{"formula": "Ni2GaSb", "sg": "Pmn21", "xc": "GGA-PBEsol", "formation energy [eV per atom]": -0.27}